Simulation summary

DFT-PBE run on InGaAl4N6 (Cm) finished: conduction-band effective mass = 0.25 m_e
r2SCAN+D3(BJ) run on HfSSe (Cm), sheet, 2 layers (remark: doubtful) finished: directionally averaged hole effective mass (harmonic mean) = 0.228 m_e